DFT results

| Compound | Symmetry | Method | Distance to the next valence band [eV] |
|---|---|---|---|
| BaPd2Se4 | No. 11 | r²SCAN+rVV10 | 0.02 |
| NaLiGeSe3 | No. 63 | r²SCAN+rVV10 | 0.18 |